A Ga self-interstitial (Ga_i) in indium gallium zinc oxide (InGaZnO4) (#10) (with its cations ordered, net spin 1 μB at charge +2 and 0 μB at charge +1, in a metastable form at charge +2) was studied in DFT (r2SCAN) (remark: one charge is never the lowest (negative U); the same atoms are lower as another defect), where its ΔQ (+2/+1) equals 1.48 amu^½ Å and its largest shift in atomic position between the relaxed +2 and +1 charge states equals 0.10 Å.